Simulation summary

Within r²SCAN+rVV10, I41/amd Sn(101) on I41/amd HfSiO4(100) is found to have a shortest distance across of 2.27 Å and an interface dipole of -0.350 eV.

Sr₂Sn(100) with a ThN(100) overlayer was studied in r²SCAN+rVV10, where its shortest distance across equals 2.54 Å and its interface dipole equals 0.917 eV.

Within r²SCAN+rVV10, NbFeSb(110) with a Cu(110) overlayer is found to have a shortest distance across of 2.44 Å and an interface dipole of 0.448 eV.

SrZn₂P₂(101̄1) with an Ag(100) overlayer, fit 2 was studied in r²SCAN+rVV10, where its shortest distance across equals 2.58 Å and its interface dipole equals 1.01 eV.